Calculated properties

According to r²SCAN ΔSCF on r²SCAN+rVV10 geometries, a C atom (in C3H9HfO3; bonded to 3 H and O; C-O 1.40 Å; one of 2 alike) of reacted Hf(OMe)4 (split into C3H9HfO3 (on O and Si) and CH3O (on Si)) on dehydrated amorphous SiO2 with strained, exposed Si sites and 1.4 free OH/nm² (θ = 0.69 nm⁻²) (remark: not checked against measurements; one small patch, and a learned potential made the glass; the surface is metastable, as it has a lower form; other products may be lower) has a C 1s ΔBE vs. C bonded to 3 H and O in Hf(OMe)4 gas of -0.31 eV, an initial-state part of the C 1s shift (relative to C bonded to 3 H and O in gaseous Hf(OMe)4) of 0.29 eV and a final-state (screening) part of the C 1s shift (relative to C bonded to 3 H and O in gaseous Hf(OMe)4) of -0.60 eV.